DFT results

At the r²SCAN+rVV10 level, Pu3 Te8 Tl3 U1 [R-3m] shows an unsigned on-site spin magnetic moment (U, w/ SOC) of 2.11 μB and an unsigned on-site spin magnetic moment (Pu, w/ SOC) of 4.78 μB.

According to r2SCAN, Ca5 N4 U1 [C2/m] has an unsigned on-site spin magnetic moment (U, w/ SOC) of 0.83 μB.

According to r2SCAN, N2 Pa1 Pu1 Se1 [I4mm] has an unsigned on-site spin magnetic moment (Pu, w/ SOC) of 4.01 μB and a total spin mag. moment incl. SO coupling of 4.82 μB per formula unit.

According to r²SCAN+U+rVV10, Cr1 Cs2 I6 Li1 [P-3m1] has an unsigned on-site spin magnetic moment (Cr, w/ SOC) of 3.22 μB.

According to r²SCAN+U, SrMnPuO6 [P-31c] has an unsigned on-site spin magnetic moment (Mn, w/ SOC) of 2.59 μB, an unsigned on-site spin magnetic moment (Pu, w/ SOC) of 2.00 μB and a total spin mag. moment incl. SO coupling of 4.89 μB per formula unit.

According to r2SCAN, Li4 Np1 O6 Zn1 [C2] has an unsigned on-site spin magnetic moment (Np, w/ SOC) of 0.94 μB and a total spin mag. moment incl. SO coupling of 0.95 μB per formula unit.

According to r²SCAN+U, C4 Fe3 O12 Pb1 [C2] has an unsigned on-site spin magnetic moment (Fe, w/ SOC) of 3.46 μB and a total spin mag. moment incl. SO coupling of 4.00 μB per formula unit.

According to r2SCAN, TlPdPu2S4 [Cmcm] has an unsigned on-site spin magnetic moment (Pd, w/ SOC) of 0.29 μB, an unsigned on-site spin magnetic moment (Pu, w/ SOC) of 4.37 μB, an unsigned on-site spin magnetic moment (S, w/ SOC) of 0.10 μB and a total spin mag. moment incl. SO coupling of 8.72 μB per formula unit.